{"formula": "FeCuKS₂", "sg": "I4̄m2, No. 119", "xc": "r²SCAN", "CBM effective mass [m₀]": 1.10}
{"formula": "C₂₂H₈F₈I₄", "sg": "P1̄, No. 2", "xc": "r2SCAN+rVV10", "CBM effective mass [m₀]": 1.30}
{"formula": "Bi₂PrO₄Cl", "sg": "P4/mmm, No. 123", "xc": "r²SCAN", "CBM effective mass [m₀]": 0.31}
{"formula": "MnB₂F₈", "sg": "C2/m, No. 12", "xc": "r2SCAN+U+rVV10", "CBM effective mass [m₀]": 28.00}
{"formula": "Bi₃LiO₄I₂", "sg": "Amm2, No. 38", "xc": "r²SCAN", "CBM effective mass [m₀]": 0.58}
{"formula": "LiClF", "sg": "P-1", "xc": "r2SCAN+rVV10", "CBM effective mass [m₀]": 5.60}
{"formula": "SrIrSbO6", "sg": "P-31c", "xc": "r²SCAN", "CBM effective mass [m₀]": 22.00}
{"formula": "Na₂P₃", "sg": "Fmmm, No. 69", "xc": "r²SCAN", "CBM effective mass [m₀]": 0.58}
{"formula": "In₂Ir₄CaGe₄", "sg": "I4̄2m, No. 121", "xc": "r²SCAN", "CBM effective mass [m₀]": 0.92}
{"formula": "ordered Na₀.₅Li₀.₅PuS₂", "sg": "Cmcm, No. 63", "xc": "r²SCAN", "CBM effective mass [m₀]": 26.00}
{"formula": "In₂BaCs₂Br₆", "sg": "C2/m, No. 12", "xc": "r2SCAN+rVV10", "CBM effective mass [m₀]": 0.91}
{"formula": "HgFr₂Cl₄", "sg": "I4/mmm, No. 139", "xc": "r2SCAN+rVV10", "CBM effective mass [m₀]": 0.60}
{"formula": "IrAsSe", "sg": "Pca2₁, No. 29", "xc": "r²SCAN", "CBM effective mass [m₀]": 0.75}
{"formula": "ZrNa₂GeSe₄", "sg": "P2/m, No. 10", "xc": "r²SCAN", "CBM effective mass [m₀]": 0.64}
{"formula": "HgGeP₂O₈", "sg": "C2/m, No. 12", "xc": "r²SCAN", "CBM effective mass [m₀]": 0.53}
{"formula": "Bi₂TeSeBr₂", "sg": "P3m1, No. 156", "xc": "r2SCAN+rVV10", "CBM effective mass [m₀]": 0.45}